Calculated properties

Crystal	Symmetry	Functional	Calculated bandgap energy [eV]
Cd2Fe2O7	Fd-3m	DFT-HSE06	0.87